compound  space group  theory  remark  formation energy [eV per atom]
GdYSc$_{2}$O$_{6}$  Pmn2$_{1}$, no. 31  r2SCAN meta-GGA  -  -3.8
TaIrCo  P63/mmc  r2SCAN meta-GGA  -  -0.4
HfZrTaTiO$_{8}$  P2, no. 3  DFT (PBEsol)  -  -3.2
Ca$_{4}$CdCu$_{3}$O$_{8}$  I4/mmm, no. 139  DFT (PBEsol)  -  -1.8
SnSiO4  P63mc  DFT (PBEsol)  -  -2.0
Ca$_{4}$Ag$_{3}$AuPb$_{8}$  I$\bar{4}$2m, no. 121  DFT-LDA  doubtful: it includes the strain energy of another functional's geometry  -0.4
YAl$_{5}$N$_{6}$  P2/m, no. 10  DFT (PBEsol)  -  -1.3
Rh$_{5}$Cu  P4/mmm, no. 123  r2SCAN meta-GGA  -  0.0